With r²SCAN, we obtain for Ga3PAsSb (Cmc2_1, no. 36) a volume of 23.7 Å³ per atom. With r²SCAN, we obtain for VFe2Pb3 (Cmmm) a volume of 21.0 Å³ per atom. Calculations on ZrNbSb (Pnma) with GGA-PBEsol yield a volume of 20.4 Å³ per atom. Calculations on CmCd3O4 (Pm-3m) with HSE yield a volume of 14.3 Å³ per atom.